Simulation summary

Task: estimate the rev-vdW-DF2 result for the neutral H interstitial in GaBNSb (#160) (28 atoms per supercell).
Answer: density of states within about 0.4 eV of the Fermi level 0.126 states/eV per atom

Q: What does DFT-r2SCAN give for a neutral N vacancy in RuMoN₂ (#194) (32 atoms per supercell)?
A: The density of states within about 0.4 eV of the Fermi level is 0.659 states/eV per atom.

Task: estimate the DFT-r2SCAN result for a Ge dopant on a Si site (next to 2 Co, 2 Ni and 6 Si) in NiCoSi₄ (#129) (1 in every 32 substituted).
Answer: density of states within about 0.4 eV of the Fermi level 0.177 states/eV per atom

Q: What does DFT-PBE give for GaTlAu (#74)?
A: The density of states within about 0.4 eV of the Fermi level is 0.338 states/eV per atom.

Q: What does DFT-PBEsol give for Cu substituting for Mg (site 3 of 3) in LiMg7 (P-6m2) (under +0.5% of biaxial strain in the (0001) plane, 1 in 21)?
A: The density of states within about 0.4 eV of the Fermi level is 0.369 states/eV per atom.

Q: What does DFT-r2SCAN give for a Ga dopant on an Au site (site 1 of 3) in Sn₃CuAu₂ (#162) (with 25% gallium)?
A: The density of states within about 0.4 eV of the Fermi level is 0.376 states/eV per atom.

Q: What does DFT-PBE give for NbRuSr₂O₆ (#87)?
A: The density of states within about 0.4 eV of the Fermi level is 0.300 states/eV per atom, the spin polarisation near the Fermi level is -61.45 % and the largest spin moment on one atom is 0.767 μB.

Task: estimate the DFT-PBE result for Fe₆AsP₂ (#174).
Answer: density of states within about 0.4 eV of the Fermi level 0.975 states/eV per atom, spin polarisation near the Fermi level -64.09 %, largest spin moment on one atom 2.202 μB and energy of mixing from Fe2P and Fe2As in the P-62m structure -13.19 meV/atom

Task: estimate the DFT-PBEsol result for ZrV2CN2 (P3m1).
Answer: density of states within about 0.4 eV of the Fermi level 0.618 states/eV per atom

Task: estimate the r2SCAN+rVV10 result for zirconium (#225).
Answer: density of states within about 0.4 eV of the Fermi level 1.322 states/eV per atom, Drude plasma energy (mean over directions) 6.898 eV and resistivity times mean free path, ρλ (mean over directions) 5.888 10⁻¹⁶ Ω m²

Q: What does DFT-PBEsol give for an As dopant on a Si site (10-fold site) in PdRuSi₄ (#166) (with 6.25% arsenic)?
A: The density of states within about 0.4 eV of the Fermi level is 0.328 states/eV per atom.

Q: What does DFT-r2SCAN give for a Sn dopant on an Al site (next to 9 Al and 3 Mo) in Al₁₀MoNb (#148) (1 in every 40 substituted)?
A: The density of states within about 0.4 eV of the Fermi level is 0.208 states/eV per atom.

Q: What does DFT-PBE give for NbScB₂ (#26)?
A: The density of states within about 0.4 eV of the Fermi level is 0.531 states/eV per atom.

Q: What does DFT-PBE give for an In dopant on an Al site (11-fold site) in Al₃Pt₂ (#164) (1 in every 18 substituted)?
A: The density of states within about 0.4 eV of the Fermi level is 0.193 states/eV per atom.

Q: What does DFT-PBEsol give for A15 IrNb₃?
A: The density of states within about 0.4 eV of the Fermi level is 0.740 states/eV per atom, the shear modulus (Hill average) is 108.2 GPa, the Young's modulus (Hill average) is 282.1 GPa, the elastic constant C11 is 450.6 GPa, the elastic constant C12 is 133.9 GPa and the elastic constant C44 is 83.49 GPa.

Q: What does DFT-PBE give for a neutral N vacancy in Ti₂CN (#123) (32 atoms per supercell)?
A: The density of states within about 0.4 eV of the Fermi level is 0.306 states/eV per atom.

Q: What does DFT-r2SCAN give for GaAlB₃N₂P₃ (#8)?
A: The density of states within about 0.4 eV of the Fermi level is 0.113 states/eV per atom.

Q: What does DFT (LDA) give for Si₄Ge₃C (#215)?
A: The density of states within about 0.4 eV of the Fermi level is 0.084 states/eV per atom.

Task: estimate the optB88-vdW result for a Ti dopant on a Nb site in NbYSe₄ (#10) (1 in every 4 substituted).
Answer: density of states within about 0.4 eV of the Fermi level 0.266 states/eV per atom

Task: estimate the revTPSS result for a neutral Pd vacancy in PdPtCo₂ (#65) (32 atoms per supercell).
Answer: density of states within about 0.4 eV of the Fermi level 1.138 states/eV per atom, spin polarisation near the Fermi level -68.31 %, net spin moment of the cell 37.02 μB and largest spin moment on one atom 2.008 μB

Q: What does DFT-PBE give for a W dopant on a Ta site (site 3 of 4) in TiTa₇C₈ (#47) (with 14.3% tungsten)?
A: The density of states within about 0.4 eV of the Fermi level is 0.337 states/eV per atom.

Task: estimate the DFT (LDA) result for Fe₆ZrSiGe₅ (#187).
Answer: density of states within about 0.4 eV of the Fermi level 1.016 states/eV per atom, spin polarisation near the Fermi level -43.45 % and largest spin moment on one atom 1.164 μB

Task: estimate the DFT-r2SCAN result for Sc₅N₄P (#166).
Answer: density of states within about 0.4 eV of the Fermi level 0.144 states/eV per atom

Task: estimate the DFT-r2SCAN result for a Bi dopant on a Sn site (next to 6 Au) in Sn₂CuAu (#187) (1 in every 16 substituted).
Answer: density of states within about 0.4 eV of the Fermi level 0.319 states/eV per atom